DFT results

crystal; symmetry; system; functional; remark; result
Si; -; defect pair of a H interstitial and a single vacancy, total spin moment of 0 μB in the +1 charge state and 1 μB in the 0 charge state; HSE06 hybrid DFT; such energies were too low in their lab check; "vertical emission energy for recombination of a conduction band electron with the defect in charge state +1 0.79 eV; vertical photoionization energy for electron emission from charge state 0 1.10 eV; optical ionization energy (vertical) for hole detrapping from charge +1 0.35 eV"
monoclinic HfO2; P2_1/c; substitutional P on the O site, O site, CN = 3 (Hf), d_avg = 2.08 Å, M = 1 μB (q = 0), 0 μB (q = -1); HSE06 hybrid DFT; "one charge is never the lowest (negative U); such energies were too low in their lab check"; "vertical emission energy for recombination of a conduction band electron with the defect in charge state 0 1.48 eV; vertical photoionization energy for electron emission from charge state -1 3.39 eV"
wurtzite GaN; P63mc; Re on Ga's site, net spin 0 μB at charge +4 and 1 μB at charge +3; r2SCAN meta-GGA; "an unsure charge correction; one charge would lose its carrier to a band; such energies were too low in their lab check"; "vertical emission energy for recombination of a conduction band electron with the defect in charge state +4 2.01 eV; optical ionization energy (vertical) for hole detrapping from charge +4 0.35 eV"
beta-Ga2O3; C2/m; As on O's site, on the O site with 3 Ga neighbours at a mean 1.87 Å, net spin 1 μB at charge +2 and 0 μB at charge +1, in a metastable form at charge +2; HISS; "one charge is never the lowest (negative U); the host also self-traps holes; such values missed their lab check"; "vertical emission energy for recombination of a valence band hole with the defect in charge state +1 0.58 eV; optical ionization energy (vertical) for hole detrapping from charge +2 3.10 eV"
α-quartz SiO2; -; substitutional Pt on the Si site, total spin moment of 1 μB in the +1 charge state and 2 μB in the 0 charge state; HSE06 hybrid DFT; "the spin is unsure; a lower electronic state was found; such energies were too low in their lab check"; "vertical emission energy for recombination of a conduction band electron with the defect in charge state +1 5.02 eV; vertical photoionization energy for electron emission from charge state 0 7.48 eV; vertical emission energy for recombination of a valence band hole with the defect in charge state 0 0.35 eV; optical ionization energy (vertical) for hole detrapping from charge +1 2.80 eV"
4H-SiC; P6_3mc; substitutional Be on the C site, quasi-cubic C site, spin moment 1 μB in charge state -1 and 0 μB in charge state -2; DD-r2SCAN; "the same atoms are lower as another defect; such values missed their lab check"; "vertical emission energy for recombination of a conduction band electron with the defect in charge state -1 0.67 eV; vertical photoionization energy for electron emission from charge state -2 1.52 eV; vertical emission energy for recombination of a valence band hole with the defect in charge state -2 1.98 eV; optical ionization energy (vertical) for hole detrapping from charge -1 2.83 eV"
beta-Si3N4; -; native Si interstitial, total spin moment of 1 μB in the +1 charge state and 0 μB in the 0 charge state; DD-r2SCAN; "the spin is unsure; such values missed their lab check"; "vertical emission energy for recombination of a conduction band electron with the defect in charge state +1 1.93 eV; vertical photoionization energy for electron emission from charge state 0 3.93 eV; vertical emission energy for recombination of a valence band hole with the defect in charge state 0 3.02 eV; optical ionization energy (vertical) for hole detrapping from charge +1 5.02 eV"
InP; -; substitutional Au on the In site, total spin moment of 3 μB in the +1 charge state and 2 μB in the 0 charge state; HISS; "the spin is unsure; such values missed their lab check"; "vertical emission energy for recombination of a conduction band electron with the defect in charge state +1 1.43 eV; optical ionization energy (vertical) for hole detrapping from charge +1 0.30 eV"
sapphire (Al2O3); -; Ir interstitial, μ_tot(q = +3) = 0 μB, μ_tot(q = +2) = 1 μB, q = +3 in a metastable atomic configuration; HSE06 hybrid DFT; "the same atoms are lower as another defect; such energies were too low in their lab check"; "vertical emission energy for recombination of a conduction band electron with the defect in charge state +3 2.02 eV; vertical photoionization energy for electron emission from charge state +2 5.90 eV; vertical emission energy for recombination of a valence band hole with the defect in charge state +2 2.21 eV; optical ionization energy (vertical) for hole detrapping from charge +3 6.09 eV"
monoclinic ZrO2; P21/c; vacancy of Zr, net spin 1 μB at charge -1 and 0 μB at charge -2, in a metastable form at charge -1; DD-r2SCAN; "one charge is never the lowest (negative U); the host also self-traps holes; such values missed their lab check"; "vertical emission energy for recombination of a valence band hole with the defect in charge state -2 0.82 eV; optical ionization energy (vertical) for hole detrapping from charge -1 4.05 eV"
HfZrO4; Pc; substitutional Ga on the Hf site, total spin moment of 1 μB in the -2 charge state and 0 μB in the -3 charge state; DD-r2SCAN; "one charge is never the lowest (negative U); the same atoms are lower as another defect; a lower electronic state was found; the host also self-traps holes; such values missed their lab check"; vertical emission energy for recombination of a valence band hole with the defect in charge state -3 3.96 eV